r2SCAN predicts that Ba7Pd(BO3)6 [R-3] has a √⟨u²⟩ per Cartesian component for Ba at 298 K of 0.099 Å, a √⟨u²⟩ per Cartesian component for Pd at 298 K of 0.070 Å, a √⟨u²⟩ per Cartesian component for B at 298 K of 0.089 Å and a √⟨u²⟩ per Cartesian component for O at 298 K of 0.105 Å.
r2SCAN+rVV10 gives Sc$_3$AsTe$_3$ [P6$_3$/m] a √⟨u²⟩ per Cartesian component for Sc at 298 K of 0.094 Å, a √⟨u²⟩ per Cartesian component for As at 298 K of 0.085 Å and a √⟨u²⟩ per Cartesian component for Te at 298 K of 0.096 Å.
r2SCAN predicts that In$_2$TeO$_6$ [Pnnm] has a √⟨u²⟩ per Cartesian component for In at 298 K of 0.068 Å, a √⟨u²⟩ per Cartesian component for Te at 298 K of 0.062 Å and a √⟨u²⟩ per Cartesian component for O at 298 K of 0.083 Å.
r2SCAN predicts that Li$_4$O$_3$H$_3$Br [P2$_1$/m] has a √⟨u²⟩ per Cartesian component for Li at 298 K of 0.147 Å, a √⟨u²⟩ per Cartesian component for O at 298 K of 0.135 Å, a √⟨u²⟩ per Cartesian component for H at 298 K of 0.200 Å and a √⟨u²⟩ per Cartesian component for Br at 298 K of 0.150 Å.